First-principles data

DFT-r2SCAN predicts that the (10-10) surface of GaTi3N2 in P63/mmc (slab: large) has a r²SCAN ΔE_ads(H) of -0.59 eV, a DFT-r2SCAN OH adsorption energy of -1.754 eV and a r2SCAN adsorption energy of H relative to that of OH of 1.16 eV.
DFT-r2SCAN gives the (111) surface of Nb6PtCu in Pm-3 a r²SCAN ΔE_ads(H) of -1.277 eV.